LDA (CP2K, on a learned potential's structure, transmission mesh ang: 180) run on clean Cu Σ3(112) GB finished: specific resistance = 0.1047 fΩ m²
LDA (SIESTA, unrelaxed, basis: double-ζ polarised) run on Σ = 5 (310) CSL boundary in Mo containing one tight-site vacancy per 2-fold cell finished: specific resistance = 0.8739 fΩ m²
LDA (SIESTA, unrelaxed, basis: double-ζ polarised) run on grain boundary on the (213̄0) plane in Ru finished: specific resistance = 0.5758 fΩ m²
LDA (SIESTA, unrelaxed, minimal basis) run on a (11-23) grain boundary in Ru with S in hole 2 and S for its tight atom finished: specific resistance = 0.6325 fΩ m²
r2SCAN (CP2K, on a learned potential's structure) run on Σ3(111) molybdenum grain boundary with sulfur segregated to interstitial site 1 finished: specific resistance = 1.024 fΩ m²
LDA (SIESTA, on a learned potential's structure, single-ζ) run on S-doped Cu Σ11(113) GB (interstitial site 1) finished: specific resistance = 1.058 fΩ m²